Calculations on PtNiSi4 (R-3m, no. 166) with DFT-PBEsol yield a minimum optical phonon frequency ω_min at the Γ point (imaginary modes negative) of 75.06 cm^-1, a phonon contribution to the basal-plane electrical resistivity at 300 K of 17.17 micro-ohm cm, a c-axis electron-phonon resistivity at 300 K of 21.44 micro-ohm cm, a λ_e-ph of 0.416 and a conduction-electron mean free path at 300 K of 8.427 nm.
Calculations on ordered GaSe0.75S0.25 (P63mc, no. 186) (+2.4% biaxial strain in the (0001) plane, other dimensions held) with SevenNet-0+D3(BJ) (machine-learned potential) yield a minimum optical phonon frequency ω_min at the Γ point (imaginary modes negative) of 10.98 cm^-1.
Calculations on CaRuCdH6 (Cm, no. 8) with PET-OMAD-S+D3(BJ) (machine-learned potential) yield a minimum optical phonon frequency ω_min at the Γ point (imaginary modes negative) of -38.90 cm^-1.
With DFT-PBEsol, we obtain for MgHgO2 (R-3m) (at 4 GPa) a minimum optical phonon frequency ω_min at the Γ point (imaginary modes negative) of 126.8 cm^-1.
With DFT-PBEsol, we obtain for K2BaTa2O7 (I4/mmm) (at 4 GPa) a minimum optical phonon frequency ω_min at the Γ point (imaginary modes negative) of 71.52 cm^-1.
With DFT-r2SCAN, we obtain for KVOBr3Cl (P1) a minimum optical phonon frequency ω_min at the Γ point (imaginary modes negative) of 53.05 cm^-1.
With rVV10, we obtain for GaSnSe3 (P-31m) (-0.75% biaxial strain in the (0001) plane) a minimum optical phonon frequency ω_min at the Γ point (imaginary modes negative) of 27.57 cm^-1.
With DFT-r2SCAN, we obtain for ZnSiPSb (Cc) (+0.75% biaxial strain in the (001) plane) a minimum optical phonon frequency ω_min at the Γ point (imaginary modes negative) of 77.36 cm^-1.
With DFT-PBEsol, we obtain for α-VIr (Cmmm) a minimum optical phonon frequency ω_min at the Γ point (imaginary modes negative) of 122.0 cm^-1.
With DFT-PBEsol, we obtain for AgHf2Ti (P4/mmm, no. 123) a minimum optical phonon frequency ω_min at the Γ point (imaginary modes negative) of 90.89 cm^-1.
Calculations on ZnCd2Al3Bi3S3 (Cm, no. 8) with SevenNet-0 (machine-learned potential) yield a minimum optical phonon frequency ω_min at the Γ point (imaginary modes negative) of 38.10 cm^-1.
Calculations on Pt5Cu (Cmmm, no. 65) with DFT-HSE06 yield a minimum optical phonon frequency ω_min at the Γ point (imaginary modes negative) of 96.18 cm^-1.
Calculations on W3S8O (Cmmm, no. 65) (at 4 GPa) with DFT-r2SCAN yield a minimum optical phonon frequency ω_min at the Γ point (imaginary modes negative) of -469.6 cm^-1.
Calculations on cubic perovskite SrFeO3 (Pm-3m, no. 221) (+3% uniaxial strain along [001]) with DFT-r2SCAN yield a minimum optical phonon frequency ω_min at the Γ point (imaginary modes negative) of 157.7 cm^-1.
With DFT-PBEsol, we obtain for Fe7Pt (Im-3m, no. 229) a minimum optical phonon frequency ω_min at the Γ point (imaginary modes negative) of 122.3 cm^-1.
With DFT-HSE06, we obtain for Li2SnO3 (Cmmm) (+2.4% uniaxial strain along [100]) a minimum optical phonon frequency ω_min at the Γ point (imaginary modes negative) of 227.4 cm^-1.